orthorhombic intermetallic V2Cu3Pd3 (space group C222, No. 21) was studied in optB86b-vdW (remark: not the ground state; doubtful: it includes the strain energy of another functional's geometry), where its formation energy referenced to the I4/mmm phases of VPd3 and VCu3 equals -51.05 meV atom⁻¹.